Crystal, Case, Functional, Result
gas-phase abstraction pathway from WBr5 + SiCl3 to WBr4 + SiBrCl3, -, ωB97X-D3(BJ), W-Br distance (reacting bond in the first reactant) 2.39 Å; W-Br Mayer bond order (reacting bond in the first reactant) 1.20; Hirshfeld charge on the W in the first reactant 0.39 e
the reactant complex of the gas-phase protolysis W(NH2)Br4 + NH3 → W(NH2)2Br3 + HBr, doublet, ωB97X-D3(BJ), W-Br distance (bond that the reaction breaks) 2.46 Å; W-Br Mayer bond order (bond that the reaction breaks) 1.03; H-N distance (bond that the reaction breaks) 1.02 Å; H-N Mayer bond order (bond that the reaction breaks) 0.95; W-N distance (bond that the reaction forms) 2.31 Å; W-N Mayer bond order (bond that the reaction forms) 0.45